Calculated properties

crystal & space group & case & functional & remark & result \\
\hline
orthorhombic perovskite potassium niobium oxide & - & neutral interstitial fluorine (F$_{i}$), 30 atoms/cell & DD-RSH-CAM & - & calculated largest gap near E$_F$ 4.787 eV; calculated energy of the lowest unoccupied state relative to the highest occupied state 4.787 eV; total spin moment per cell 1 Bohr magnetons; maximum local spin moment 0.566 Bohr magnetons \\
NbS$_2$F$_2$ & P$\bar{1}$, no. 2 & freestanding sheet, 2L & HSE06+D3 & - & average nearest-neighbour interatomic distance 2.065 Å; geometric thickness (center to center of the outermost atoms) 10.20 Å; mean interlayer distance 6.164 Å \\
Co2Ga2Sn & P-3m1 & (0001) surface, 4.9 Å film & r²SCAN+rVV10 & - & surface energy σ 1.75 J/m² \\
CaTlTeI & R3m & - & v2-sregTM & - & calculated largest gap near E$_F$ 2.087 eV; calculated energy of the lowest unoccupied state relative to the highest occupied state 2.087 eV \\
MnCo3Al4 & P4/mmm & (110) surface, 8.0 Å film & WC & doubtful: it includes the strain energy of another functional's geometry & surface energy σ 2.42 J/m² \\
Nb$_3$Si$_2$ & P4/mbm, no. 127 & strontium dopant on a niobium site (SrNb) (6-fold site), 1-in-18 replacement & r²SCAN+SOC & - & DOS within ~0.4 eV of E$_F$ 0.488 states/eV per atom \\
Rb2MgCrH6 & P-3m1 & - & hybrid DFT (HSE06) & - & C$_{44}$ 5.13 GPa; VRH Poisson's ratio 0.253; aggregate compressional wave velocity V$_P$ 3.702 km s⁻¹; transverse wave speed c$_T$ in a polycrystalline solid 2.127 km s⁻¹; Debye temperature from elastic constants 278.6 K \\
In4Ga3P6As & R3m & Ge substituting for P (site 1 of 6), 1 in 18 & PET-OMat-S+D3(BJ) (machine-learned potential) & - & substitution energy 0.96 eV \\
Mg2Sc2Ag3 & R-3m & - & DFT (r2SCAN) & - & cell length a 4.825 Å; lattice constant c 21.36 Å \\
ordered GeTe$_{0.5}$S$_{1.5}$ & C2, no. 5 & - & DFT-PBEsol & - & electron effective mass 0.53 m_0 \\
ZrAuIn & P63mc & - & DFT (r2SCAN) & - & heat of formation -0.55 eV/atom \\
HfAsP & P4/nmm & - & DFT-PBEsol & - & DOS within ~0.4 eV of E$_F$ 0.325 states/eV per atom \\
NbW3Co8 & P-4m2 & - & r²SCAN+rVV10 & - & DOS within ~0.4 eV of E$_F$ 1.037 states/eV per atom; electron spin polarization in an energy window around E$_F$ -23.06 %; maximum local spin moment 1.876 Bohr magnetons \\
SrTeSe & Cc, no. 9 & - & hybrid DFT (HSE06) & doubtful: it includes the strain energy of another functional's geometry & energy of mixing ΔE$_{mix}$ (reference states: SrSe$_2$ and SrTe$_2$, both in space group C2/c) 19.95 meV per atom \\
Sr$_2$YScAu$_4$Zn$_4$ & C2/m, no. 12 & - & DFT-PBEsol & - & calculated energy band gap 0.00 eV \\
(10$\bar{1}$0)-oriented Ga$_5$AlN$_3$As$_3$ surface & P31m, no. 157 & 10.7 Å thin film & DFT-PBEsol & - & ionisation energy 4.45 eV \\
Pt$_3$Cu$_4$ & R3, no. 146 & - & r²SCAN+rVV10 & - & DOS within ~0.4 eV of E$_F$ 0.648 states/eV per atom \\
SnMoO4 & I41md & - & DFT-PBEsol & not the ground state & heat of formation -1.75 eV/atom \\
ordered HfS$_{1.25}$Te$_{0.75}$ & Pm, no. 6 & antimony dopant on a tellurium site (SbTe) (site 3 of 3), 1-in-6 replacement & r²SCAN+D3(BJ) & doubtful: it includes the strain energy of another functional's geometry & substitution energy 1.75 eV \\
LiSr$_3$IrO$_6$ & R$\bar{3}$c, no. 167 & ruthenium dopant on an iridium site (RuIr), 1-in-4 replacement & DFT (r2SCAN) & - & cell length a 9.633 Å; lattice constant c 11.11 Å; mean dopant-site bond length (CN = 6) 1.967 Å; per-atom volume change ΔV/V$_0$ 0.014 % \\
La$_5$NS$_4$ & I4/mmm, no. 139 & - & hybrid DFT (HSE06) & - & calculated energy band gap 0.00 eV \\
Sn2SiGe2 & P1 & neutral Si vacancy (next to 3 Ge and 1 Sn), 30-atom cell & optB88-vdW & - & DOS within ~0.4 eV of E$_F$ 0.213 states/eV per atom \\
Sc2Fe3Al & P63/mmc & (10-10) surface, 8.6 Å film & DFT (r2SCAN) & doubtful & work function 3.54 eV \\
Hf$_2$CN & I4$_1$/amd, no. 141 & phosphorus dopant on a nitrogen site (PN), 1-in-8 replacement & r²SCAN+D3(BJ) & doubtful: it includes the strain energy of another functional's geometry & substitution energy 3.29 eV \\